Computed values

With r²SCAN, we obtain for Zn2Ga (space group P-3m1) a formation energy of 0.1 eV/atom.
With r²SCAN, we obtain for AgCuAl2Se4 (space group I-42m) a formation energy of -0.7 eV/atom.
Calculations on ScGaTe3 (space group Cmc2_1) with SOGGA11 (remark: doubtful: it includes the strain energy of another functional's geometry) yield a formation energy of -0.8 eV/atom.
With PBEsol, we obtain for Mn2IrB2 (space group Cmmm) a formation energy of -0.4 eV/atom.
With BEEF-vdW, we obtain for ordered Cs0.5Rb0.5AuF4 (space group Imm2) a formation energy of -1.9 eV/atom.
With r²SCAN, we obtain for ordered TlHf0.5Zr0.5S2Cl (space group Pm) a formation energy of -1.6 eV/atom.
Calculations on Cd4MgSe4Te (space group Imm2) with r²SCAN+rVV10 yield a formation energy of -0.8 eV/atom.
Calculations on GdAuSTe (space group R-3m) with r²SCAN+D3(BJ) yield a formation energy of -1.3 eV/atom.
Calculations on NaSr2SbO (space group P4/mmm) with r²SCAN yield a formation energy of -1.8 eV/atom.
With rev-vdW-DF2, we obtain for ScPt2Cu (space group I4/mmm) a formation energy of -0.9 eV/atom.
With HSE06, we obtain for ordered MgSn0.5Ge0.5As2 (space group I-4) a formation energy of -0.4 eV/atom.
Calculations on ordered Ba0.5Sr0.5AgP (space group P-3m1) with PBEsol yield a formation energy of -0.8 eV/atom.
With SevenNet-0+D3(BJ) (machine-learned potential), we obtain for karrooite (magnesium dititanate) (space group Cmcm) a formation energy of -3.1 eV/atom. Experimentally, MgTi2O5 (Cmcm) has a formation enthalpy of -2509.3 kJ/mol (298 K, solution calorimetry).
Calculations on MoPd2Zn (space group I4/mmm) with HSE06 yield a formation energy of 0.0 eV/atom.
Calculations on Sc3NiAl4 (space group Im-3m) with vdW-DF-C09 (remark: doubtful: it includes the strain energy of another functional's geometry) yield a formation energy of -0.4 eV/atom.
Calculations on Cr3Si-type Mo3Al with r²SCAN yield a formation energy of -0.3 eV/atom.
With HSE06, we obtain for ordered Mg0.75Cd0.125Zn0.125 (space group I4/mmm) (remark: doubtful: it includes the strain energy of another functional's geometry) a formation energy of 0.0 eV/atom.
Calculations on La3YTeSe3At4 (space group Cm) with optB86b-vdW (remark: doubtful: it includes the strain energy of another functional's geometry) yield a formation energy of -1.7 eV/atom.
With r²SCAN+D3(BJ)-ATM+SOC, we obtain for ordered Pd5Zn0.5Hg0.5 (space group C2/m) a formation energy of -0.2 eV/atom.
With r²SCAN, we obtain for Ta2W3CN4 (space group P3m1) a formation energy of -0.7 eV/atom.
With HSE06, we obtain for HfVCN (space group P-6m2) (remark: doubtful: it includes the strain energy of another functional's geometry) a formation energy of -0.9 eV/atom.
Calculations on Lu4Ir2AgAuC2 (space group I4/mmm) with r²SCAN yield a formation energy of -0.7 eV/atom.
Calculations on Mg2Ta2Ti (space group I4/mmm) with PBEsol yield a formation energy of 0.2 eV/atom.
Calculations on Sc3Zn2Ga (space group P-3m1) with PBEsol yield a formation energy of -0.5 eV/atom.
Calculations on MgZnCdSe3 (space group P1) with MACE-MPA-0 (machine-learned potential) yield a formation energy of -0.9 eV/atom.
With optPBE-vdW, we obtain for FeRh3Al2 (space group P4/mmm) a formation energy of -0.7 eV/atom.
Calculations on PtCuAl2 (space group I4/mmm) with PBEsol yield a formation energy of -0.6 eV/atom.
With HSE06, we obtain for TaTi2SiC4 (space group P3m1) a formation energy of -0.2 eV/atom.
Calculations on Ti2PtAu (space group Cmmm) with PBEsol yield a formation energy of -0.7 eV/atom.
With r²SCAN+SOC, we obtain for ordered Sc0.5In0.25Ga0.25N (space group C2/m) a formation energy of -1.1 eV/atom.
With PET-OMat-S (machine-learned potential), we obtain for ordered Ta0.5Nb0.5Mn (space group P4/mmm) a formation energy of -0.2 eV/atom.
With vdW-DF2, we obtain for Ti6AlSiC4 (space group P-6m2) a formation energy of -0.8 eV/atom.